Calculated properties

r²SCAN+rVV10 gives H-terminated 4H-SiC(000$\bar{1}$) (one H per top C) with 3.1 H per nm² replaced by I (0.98 nm² cell) (remark: from a provisional projection; on the hexagonally stacked one of this polytype's two terraces) a mean I-C ICOHP (added I bonded to 1 C) of -4.83 eV and a mean I-C bond order ICOBI (added I bonded to 1 C) of 0.91.